formula; space group; case; theory; remark; result
bare Ru(0001); -; "C atom (bonded to 3 H and N; one of 4 alike) of intact adsorbed Hf(NEtMe)4, coverage 0.63 per nm²"; RPBE ΔSCF on r²SCAN+rVV10 geometries; not checked against measurements; core-level C 1s binding-energy shift (relative to C bonded to 3 H and N in gaseous Hf(NEtMe)4, a mean over 4 such atoms, after adding the adsorbate-free surface's work function) -0.51 eV
In-Ga-Zn oxide (amorphous, 1:4:1 metal atomic ratio); -; O atom (bonded to 3 Ga at 1.86 to 1.99 Å), defect-free, melt-quenched sample 5; DFT (r2SCAN); "such values missed their lab check; a learned potential made the glass"; "quadrupole coupling C_Q of ¹⁷O 5.49 MHz; field-gradient asymmetry η 0.17"
one cesium atom on free-standing monolayer 1H-MoSe2 with one molybdenum vacancy; -; -; RPBE on r²SCAN+rVV10 geometries; "not checked against measurements; assumes that the spin changes freely"; barrier to pass through the sheet from where it lands 5.07 eV
non-crystalline La2Si2O7; -; one Ar atom, at one cell's bottleneck, in a ring of 3 La, 2 Si and 5 O atoms, centred 1.73 Å from the nearest atom of the undisturbed glass, closest contact Ar to La 2.68 Å, at the transition state; r²SCAN+rVV10; "a learned potential made the glass; bonds of the glass change; one of the path's saddles is unconfirmed, so the barrier may be too low"; "Bader charge of Ar -0.02 e; largest displacement of an atom of the glass 1.50 Å; strain energy of the glass 1.58 eV"
Mo(CH2CHCHCH2)3 (g) + 5 NH3 (g) = Mo (s) + 5 HCN (g) + 7 CH4 (g); -; -; optB88-vdW//rev-vdW-DF2; this method missed its lab check, putting depositions too far uphill; "electronic reaction energy 1.70 eV; reaction free energy with each gas at 1 bar (200 °C) -3.52 eV; reaction free energy with each gas at 1 bar (300 °C) -4.46 eV; reaction free energy with each gas at 1 bar (400 °C) -5.39 eV"
gaseous Ru(dmbd)(CO); -; name: carbonyl(2,3-dimethylbutadiene)ruthenium; G0W0@ωB97X-D3(BJ)//ωB97X-D3(BJ); not checked against measurements; "binding energy of occupied level 13 (counted from the highest, with levels of like energy grouped) 15.3 eV; binding energy of occupied level 14 (counted from the highest, with levels of like energy grouped) 16.1 eV; binding energy of occupied level 15 (counted from the highest, with levels of like energy grouped) 16.6 eV; binding energy of occupied level 16 (counted from the highest, with levels of like energy grouped) 17.7 eV; binding energy of occupied level 17 (counted from the highest, with levels of like energy grouped) 20.0 eV; binding energy of occupied level 18 (counted from the highest, with levels of like energy grouped) 21.5 eV"
2H-MoTe2; P63/mmc; vanadium (V, which isn't a vacancy) on Mo's site; hybrid DFT (HSE06); this method missed its lab check; "highest stable charge 0.00 e; lowest stable charge -1 e"
the reaction SiH3Br* → SiH3* + Br* on Sc/Si-terminated ScSi(010) (axes c < a < b); -; -; harmonic transition-state theory on optB88-vdW//rev-vdW-DF2; "the same calculation in rev-vdW-DF2 missed its lab check on barriers; the saddle has no imaginary mode on a rigid slab; it probably has a faster way to split; the saddle is mainly another motion than the bond's breaking"; "log10 of the forward rate constant in s⁻¹ (200 °C) 12.1; log10 of the forward rate constant in s⁻¹ (300 °C) 12.2; log10 of the forward rate constant in s⁻¹ (400 °C) 12.2; log10 of the backward rate constant in s⁻¹ (300 °C, per site at unit coverages) 0.4; log10 of the reaction probability per collision from the gas (300 °C) 0.0"
t-HfO2 (101) slab in vacuum (P42/nmc, 6 cation layers); -; hkl with respect to a = 3.6 Å, b = 3.6 Å, c = 5.2 Å, both faces with 2 adsorbed H2O, 2 Al on Hf sites and 1 O vacancy per 45 Å² supercell, dopants at the film centre; r²SCAN+rVV10; "not checked against measurements; sensitive to the arrangement of H"; "mean change on doping in the bond vectors of cation layer 1 (counted from the face with the higher vacuum level before doping) 0.14 Å; mean change on doping in the bond vectors of cation layer 2 (counted from the face with the higher vacuum level before doping) 0.36 Å; mean change on doping in the bond vectors of cation layer 3 (counted from the face with the higher vacuum level before doping) 0.56 Å; mean change on doping in the bond vectors of cation layer 4 (counted from the face with the higher vacuum level before doping) 0.30 Å; mean change on doping in the bond vectors of cation layer 5 (counted from the face with the higher vacuum level before doping) 0.14 Å; mean change on doping in the bond vectors of cation layer 6 (counted from the face with the higher vacuum level before doping) 0.05 Å"
In-Zn-O in the amorphous phase (In:Zn at. ratio 1:2); -; "In atom (bonded to 5 O; 3.09 Å from the defect) at an O vacancy with one H 4.2 Å away (charge -1; as H on metal; the missing O was bonded to 2 In and 2 Zn; the metals nearest to the vacant site are In at 1.6 Å, Zn at 2.0 Å, Zn at 2.5 Å, In at 3.1 Å and Zn at 3.3 Å)"; LAK on r²SCAN geometries; "such values missed their lab check, which had only other elements; a learned potential made the glass; it may ionize in a larger cell; metals trap two of the electrons, and in HSE06 such forms are almost never as stable as charge +1"; quadrupole coupling C_Q of ¹¹⁵In -226 MHz
the reaction Mo(N(CH3)2)4* + H* → Mo(N(CH3)2)3* + HN(CH3)2* on Mo/Si-terminated tetragonal MoSi2(110); -; -; optB88-vdW//rev-vdW-DF2; "the same calculation in rev-vdW-DF2 missed its lab check; the saddle is only one stage's, and another may be higher; DFT didn't follow the whole path"; activation barrier from the separately adsorbed reactants 1.36 eV
bare tetragonal SrTiO3(001), SrO-ended; -; ordered monolayer of the thiol C8H18S (R-SH → RS* + H*, R = octyl, H* on a surface anion), 3.3 molecules/nm², 1 per cell; r²SCAN+rVV10 on rev-vdW-DF2 geometries; not checked against measurements; reaction energy per molecule (from the uncoated surface and the gas, negative if favourable) -2.03 eV